Simulation summary

With WC, we obtain for the (11-20) surface of ordered NaTa0.5Nb0.5O3 [R-3, #148] (d_slab = 5.5 Å) a conduction band minimum below the vacuum level of 2.38 eV.